compound & symmetry & system & theory & remark & result \\
\hline
InGaS3(010) & #8 & d_slab = 7.7 Å & HSE06@PBE & - & valence band maximum below the vacuum level 7.07 eV \\
Mg2STe & P3m1 & - & vdW-DF-C09 & - & V/N 28.0 Å³/atom \\
HfPtS4 & #10 & ultrathin sheet, 1L nanosheet & GLLB-SC & - & theoretical E_g^dir 1.746 eV \\
FeSb2(001) & #58 & d_slab = 7.8 Å & DFT (LDA) & doubtful & work function 4.57 eV \\
Na4ZrSnSe6 & P1 & - & DFT-PBE & doubtful: it includes the strain energy of another functional's geometry & excess enthalpy over a mechanical mixture of P-1 Na2SnSe3 and P-1 Na2ZrSe3 8.297 meV/atom \\
α-Ga2O3(10-11) & #167 & d_slab = 4.1 Å & DFT-PBE & doubtful: it includes the strain energy of another functional's geometry & surface energy γ 1.50 J m⁻² \\
Sn2SSe & Pmn21 & (100) surface, 4.1 Å film & DFT-PBE & - & mean nearest-neighbor separation 2.657 Å; film thickness t from the outermost nuclear positions 3.253 Å; shortest interatomic distance d_min 2.608 Å \\
In4TeSe2S & - & ultrathin sheet & DFT-PBEsol & - & theoretical E_g 1.40 eV \\